First-principles data

a-InGaZnO4 at a low density of 5.53 g/cm³, O atom (bonded to 4 In; 3.71 Å from the defect) at interstitial H (charge +1; as a hydroxyl; nearest metals In at 2.6 Å, Zn at 2.7 Å, In at 2.8 Å, Ga at 3.0 Å and In at 3.1 Å) / DFT (r2SCAN) (remark: not checked against measurements; a learned potential made the glass; without the cell's charged background, about 0.2 eV higher per unit of positive charge; with the core hole its sign may differ) / initial-state O 1s binding energy relative to the average for oxygen in the defect-free film: -0.11 eV / ΔE_B(O 1s, initial state) with respect to the same site in the defect-free cell: 0.11 eV